DFT results

Within PBE, the neutral Mg vacancy (V_Mg) (next to 2 Ge and 10 Mg) in GeMg5 in R32 (24-atom cell) is found to have a mean outward shift of the defect site's first shell of neighbours of -0.048 Å and a largest shift of a host atom of 0.147 Å. The neutral S vacancy (V_S) (site 1 of 8) in MoReS8Sn2 in P3m1 (36-atom cell) was studied in PBE+D3(BJ), where its mean outward shift of the defect site's first shell of neighbours equals -0.060 Å and its largest shift of a host atom equals 0.241 Å. The neutral Li vacancy (V_Li) in LiPt in Pm-3m (32-atom cell) was studied in PBE, where its mean outward shift of the defect site's first shell of neighbours equals -0.073 Å and its largest shift of a host atom equals 0.073 Å. Within r2SCAN, a neutral Hf antisite on the Nb site (Hf_Nb) in C5Hf3Nb2 in C2/m (30-atom cell) is found to have a mean outward shift of the defect site's first shell of neighbours of 0.024 Å and a largest shift of a host atom of 0.024 Å. The neutral Si vacancy (V_Si) (site 1 of 4) in GeN4Si2 in Pm (28-atom cell) was studied in PBEsol, where its mean outward shift of the defect site's first shell of neighbours equals 0.054 Å and its largest shift of a host atom equals 0.166 Å. Within PBE, the neutral Ba vacancy (V_Ba) in ThCr2Si2-type As2BaPd2 (25-atom cell) is found to have a mean outward shift of the defect site's first shell of neighbours of 0.005 Å and a largest shift of a host atom of 0.099 Å. The neutral Zr vacancy (V_Zr) in Ba2O6TiZr in Fm-3m (40-atom cell) was studied in r2SCAN, where its mean outward shift of the defect site's first shell of neighbours equals 0.113 Å and its largest shift of a host atom equals 0.119 Å. Within rev-vdW-DF2, the neutral F vacancy (V_F) in F2H4N2Sn in C2/m (36-atom cell) is found to have a mean outward shift of the defect site's first shell of neighbours of -0.003 Å and a largest shift of a host atom of 0.304 Å. Within PBEsol, a neutral C vacancy in BaPd2CTe in Pmm2 (30-atom cell) is found to have a mean outward shift of the defect site's first shell of neighbours of 0.062 Å and a largest shift of a host atom of 0.336 Å. The neutral Ge vacancy (V_Ge) (site 1 of 5) in Ge5SiSn2 in P3m1 (under -2.4% of biaxial strain in the (0001) plane, 32-atom cell) was studied in PBEsol, where its mean outward shift of the defect site's first shell of neighbours equals -0.593 Å and its largest shift of a host atom equals 1.977 Å. Within PBEsol, the neutral Cd vacancy (V_Cd) (next to 4 Se) in Cd2SSe in P-4m2 (24-atom cell) is found to have a mean outward shift of the defect site's first shell of neighbours of -0.257 Å and a largest shift of a host atom of 0.270 Å. Within PBE, a neutral Sc antisite on the Al site (Sc_Al) (site 4 of 7) in Al7N8Sc in Pm (32-atom cell) is found to have a mean outward shift of the defect site's first shell of neighbours of 0.118 Å and a largest shift of a host atom of 0.131 Å. Within PBE, a neutral Y antisite on the Sc site (Y_Sc) in AlN3ScY in P3m1 (24-atom cell) is found to have a mean outward shift of the defect site's first shell of neighbours of 0.061 Å and a largest shift of a host atom of 0.082 Å. The neutral Mo vacancy (V_Mo) in MoW2 in P-3m1 (27-atom cell) was studied in PBEsol, where its mean outward shift of the defect site's first shell of neighbours equals -0.013 Å and its largest shift of a host atom equals 0.027 Å. A neutral In-on-Cd antisite in CdIn2Se4 in P-42m (28-atom cell) was studied in r2SCAN, where its mean outward shift of the defect site's first shell of neighbours equals -0.032 Å and its largest shift of a host atom equals 0.041 Å. Within PBE, the neutral In vacancy (V_In) (site 2 of 3) in AlIn3O6 in R3 (40-atom cell) is found to have a mean outward shift of the defect site's first shell of neighbours of 0.178 Å and a largest shift of a host atom of 0.383 Å. A neutral Ga antisite on the La site (Ga_La) in AlGaLaO6Y in R3 (40-atom cell) was studied in PBE, where its mean outward shift of the defect site's first shell of neighbours equals -0.393 Å and its largest shift of a host atom equals 0.396 Å. Within PBE, the neutral Ti vacancy (V_Ti) (site 2 of 2) in BST 50/50 in R3m (30-atom cell) is found to have a mean outward shift of the defect site's first shell of neighbours of 0.232 Å and a largest shift of a host atom of 0.467 Å. A neutral In vacancy in GaInAsSb in R3m (28-atom cell) was studied in PBE, where its mean outward shift of the defect site's first shell of neighbours equals -0.231 Å and its largest shift of a host atom equals 0.290 Å. A neutral N vacancy (next to 3 Ga and 3 Sc) in Sc2GaN3 in P-3m1 (24-atom cell) was studied in PBE, where its mean outward shift of the defect site's first shell of neighbours equals 0.045 Å and its largest shift of a host atom equals 0.057 Å. The neutral Sc vacancy (V_Sc) (site 1 of 4) in Al2GaInN12Sc8 in P-1 (24-atom cell) was studied in r2SCAN, where its mean outward shift of the defect site's first shell of neighbours equals 0.112 Å and its largest shift of a host atom equals 0.150 Å. Within PBE, a neutral N vacancy (site 1 of 3) in ZrTi7N4 in Amm2 (24-atom cell) is found to have a mean outward shift of the defect site's first shell of neighbours of 0.031 Å and a largest shift of a host atom of 0.054 Å. Within PBEsol, a neutral Au-on-Zn antisite in AuZn in P63/mmc (32-atom cell) is found to have a mean outward shift of the defect site's first shell of neighbours of 0.106 Å and a largest shift of a host atom of 0.115 Å. The neutral Zn vacancy (V_Zn) (site 2 of 3) in GaInO6Zn3 in R3m (33-atom cell) was studied in PBEsol, where its mean outward shift of the defect site's first shell of neighbours equals 0.300 Å and its largest shift of a host atom equals 0.364 Å. Within PBE, the neutral I vacancy (V_I) in thallous iodide in Fm-3m (32-atom cell) is found to have a mean outward shift of the defect site's first shell of neighbours of 0.087 Å and a largest shift of a host atom of 0.087 Å. A neutral Ga antisite on the Sb site (Ga_Sb) in AlAsGaSb in R3m (28-atom cell) was studied in PBE, where its mean outward shift of the defect site's first shell of neighbours equals -0.141 Å and its largest shift of a host atom equals 0.170 Å. Within r2SCAN, the neutral N vacancy (V_N) in ε-dititanium nitride (24-atom cell) is found to have a mean outward shift of the defect site's first shell of neighbours of 0.028 Å and a largest shift of a host atom of 0.065 Å. Within PBE, a neutral Cd antisite on the Hg site (Cd_Hg) in CdHgSe2 in R3m (28-atom cell) is found to have a mean outward shift of the defect site's first shell of neighbours of -0.021 Å and a largest shift of a host atom of 0.022 Å. Within r2SCAN, a neutral Si vacancy (site 4 of 8) in SnGe3Si8 in P1 (24-atom cell) is found to have a mean outward shift of the defect site's first shell of neighbours of -0.017 Å and a largest shift of a host atom of 0.231 Å. Within r2SCAN, a neutral Ti vacancy (site 1 of 3) in Ti3IrSi4 in Pm (32-atom cell) is found to have a mean outward shift of the defect site's first shell of neighbours of -0.135 Å and a largest shift of a host atom of 0.230 Å. A neutral Ni vacancy in CoPdNi in P3m1 (27-atom cell) was studied in PBEsol, where its mean outward shift of the defect site's first shell of neighbours equals -0.011 Å and its largest shift of a host atom equals 0.044 Å. The neutral P vacancy (V_P) (site 3 of 4) in AlAs2Ga5P4 in P3m1 (36-atom cell) was studied in PBEsol, where its mean outward shift of the defect site's first shell of neighbours equals -0.210 Å and its largest shift of a host atom equals 0.343 Å.